Computed values

Task: estimate the vdW-DF2 result for Cs2InF5 (space group P4/mmm, #123).
Answer: conduction-band effective mass 0.61 m_0

Q: What does DFT-PBEsol give for LiAg2TaSe4 (space group P-42m, #111)?
A: The conduction-band effective mass is 1.03 m_0.

Task: estimate the TASK result for ZnHgSSe (space group P3m1, #156) ((10-10) in-plane biaxial strain of -4.5%, no out-of-plane cell relaxation).
Answer: conduction-band effective mass 0.15 m_0

Task: estimate the WC result for AgBC4N4 (space group P-43m, #215) (under an applied pressure of 3 GPa).
Answer: conduction-band effective mass 2.96 m_0

Q: What does MVS give for C18H12N4 (space group P-1, #2) (under an applied pressure of 1.5 GPa)?
A: The conduction-band effective mass is 1.04 m_0.

Q: What does OFR2 give for ZnMgSe2 (space group Pmc2_1, #26)?
A: The conduction-band effective mass is 0.16 m_0.

Q: What does r²SCAN+rVV10 give for C6H8N2O2 (space group P2_1/c, #14) (under an applied pressure of 2 GPa)?
A: The conduction-band effective mass is 2.34 m_0.

Q: What does DFT (LDA) give for InBiS (space group C2/m, #12)?
A: The conduction-band effective mass is 0.10 m_0.

Task: estimate the DFT-PBEsol result for K2HgGeSe4 (space group I-42m, #121).
Answer: conduction-band effective mass 0.41 m_0

Task: estimate the DFT-r2SCAN result for YLuH2O2S2 (space group Pm, #6) ((001) in-plane biaxial strain of +2.4%, no out-of-plane cell relaxation).
Answer: conduction-band effective mass 1.51 m_0

Q: What does mTASK give for C5H4N2O3Te2 (space group P-1, #2)?
A: The conduction-band effective mass is 3.15 m_0.

Task: estimate the DFT-r2SCAN result for SnGeIn2O5 (space group P3m1, #156).
Answer: conduction-band effective mass 0.19 m_0

Q: What does HSE06+D3(BJ) give for C2H2N4O12 (space group P2_1/c, #14) ((010) in-plane biaxial strain of +2.4%, no out-of-plane cell relaxation) (remark: doubtful)?
A: The conduction-band effective mass is 8.18 m_0.

Task: estimate the mBJ result for Ga2Te5 (space group I4/m).
Answer: conduction-band effective mass 0.24 m_0

Q: What does DFT-PBEsol give for InAlSb2 (space group R3m, #160) ((0001) in-plane biaxial strain of +2%) (remark: doubtful: the gap is so narrow that the bands may be inverted)?
A: The conduction-band effective mass is 0.03 m_0.

Q: What does SCAN give for NaIF (space group I4/mmm, #139)?
A: The conduction-band effective mass is 0.58 m_0.

Task: estimate the r²SCAN+D3(BJ)-ATM result for C8H8OS2 (space group P-1) (remark: doubtful: the cell may not be fully relaxed).
Answer: conduction-band effective mass 4.58 m_0

Task: estimate the DFT-r2SCAN result for LiNaAl2Se4 (space group I-42m, #121).
Answer: conduction-band effective mass 0.24 m_0

Q: What does r²SCAN-L give for NaClF (space group I4/mmm)?
A: The conduction-band effective mass is 1.15 m_0.

Task: estimate the DFT-r2SCAN result for CsHBr2 (space group I4/mcm, #140) (under +0.75% shear between [110] and [001]).
Answer: conduction-band effective mass 0.38 m_0

Q: What does DFT-r2SCAN give for brannerite-type ZnV2O6 (space group C2/m, #12) (remark: doubtful)?
A: The conduction-band effective mass is 1.69 m_0.

Task: estimate the DFT-r2SCAN result for Sr2HfPtO6 (space group C2/m, #12) (under an applied pressure of 20 GPa) (remark: doubtful).
Answer: conduction-band effective mass 0.47 m_0

Task: estimate the rev-vdW-DF2 result for SeOI2 (space group P2_1/m, #11) (fixed SOI2 cell).
Answer: conduction-band effective mass 0.33 m_0

Q: What does DFT (LDA) give for orthorhombic KAlO2?
A: The conduction-band effective mass is 0.44 m_0.

Task: estimate the DFT-PBEsol result for Cs2Cu2ZrTe4 (space group C222).
Answer: conduction-band effective mass 0.54 m_0

Q: What does TASK give for LiScPb2O6 (space group R3)?
A: The conduction-band effective mass is 0.49 m_0.

Q: What does GLLB-SC give for BeCdHgSe3 (space group P3m1, #156)?
A: The conduction-band effective mass is 0.09 m_0.

Q: What does DFT-HSE06 give for Ba3SSe2 (space group Immm, #71) (under +1.5% shear between [001] and [100]) (remark: doubtful)?
A: The conduction-band effective mass is 0.42 m_0.

Q: What does DFT-HSE06 give for AlGaN2 (space group P3m1, #156) ([11-20] axis strained uniaxially by +1.2%)?
A: The conduction-band effective mass is 0.26 m_0.

Q: What does EV93 give for Sr3In2O5Se (space group P4/mmm, #123)?
A: The conduction-band effective mass is 0.23 m_0.

Task: estimate the GLLB-SC result for CaIrO3-type Al2O3 (space group Cmcm) (at 3 GPa).
Answer: conduction-band effective mass 0.42 m_0

Task: estimate the rev-vdW-DF2 result for ZrSnS2Se2 (space group P-3m1, #164).
Answer: conduction-band effective mass 0.49 m_0